First-principles data

K$_2$LiRhH$_6$ (P$\bar{3}$m1) / r2SCAN+rVV10 / largest Brillouin figure n⁷p²/ρv 205 10⁻⁹ m² s/kg / change of the mean refractive index with pressure 23.70 10⁻³ per GPa / largest stress-optic coefficient 14.87 per TPa / largest acousto-optic figure of merit for longitudinal sound 10.61 10⁻¹⁵ s³/kg
Cs$_3$SbS$_3$ (P2$_1$3) / r2SCAN+rVV10 / largest Brillouin figure n⁷p²/ρv 506 10⁻⁹ m² s/kg / change of the mean refractive index with pressure 51.05 10⁻³ per GPa / largest stress-optic coefficient 24.56 per TPa / largest acousto-optic figure of merit for longitudinal sound 62.67 10⁻¹⁵ s³/kg
LiLa$_2$HO$_3$ (Immm) / r2SCAN+rVV10 / largest Brillouin figure n⁷p²/ρv 86.0 10⁻⁹ m² s/kg / change of the mean refractive index with pressure 1.67 10⁻³ per GPa / largest stress-optic coefficient 3.72 per TPa / largest acousto-optic figure of merit for longitudinal sound 1.02 10⁻¹⁵ s³/kg
Li3Au2I5 (C222) / r2SCAN+rVV10 / largest Brillouin figure n⁷p²/ρv 1817.8 10⁻⁹ m² s/kg / change of the mean refractive index with pressure 78.82 10⁻³ per GPa / largest stress-optic coefficient 72.56 per TPa / largest acousto-optic figure of merit for longitudinal sound 260.4 10⁻¹⁵ s³/kg
Cs$_2$Se$_3$S$_2$ (P2$_1$2$_1$2$_1$) / r2SCAN+rVV10 / largest Brillouin figure n⁷p²/ρv 3002 10⁻⁹ m² s/kg / change of the mean refractive index with pressure 114.33 10⁻³ per GPa / largest stress-optic coefficient 140.07 per TPa / largest acousto-optic figure of merit for longitudinal sound 368.14 10⁻¹⁵ s³/kg
RbZnPO$_4$ (P2$_1$) / r2SCAN+rVV10 / largest Brillouin figure n⁷p²/ρv 131 10⁻⁹ m² s/kg / change of the mean refractive index with pressure 10.00 10⁻³ per GPa / largest stress-optic coefficient 9.58 per TPa / largest acousto-optic figure of merit for longitudinal sound 7.16 10⁻¹⁵ s³/kg
CsHS (I4/m) / r2SCAN+rVV10 / largest Brillouin figure n⁷p²/ρv 388.7 10⁻⁹ m² s/kg / change of the mean refractive index with pressure 38.49 10⁻³ per GPa / largest stress-optic coefficient 9.46 per TPa / largest acousto-optic figure of merit for longitudinal sound 32.7 10⁻¹⁵ s³/kg
RbRhSe2 (R-3m) / r2SCAN+rVV10 / largest Brillouin figure n⁷p²/ρv 978.2 10⁻⁹ m² s/kg / change of the mean refractive index with pressure 0.15 10⁻³ per GPa / largest stress-optic coefficient 77.5 per TPa / largest acousto-optic figure of merit for longitudinal sound 119.48 10⁻¹⁵ s³/kg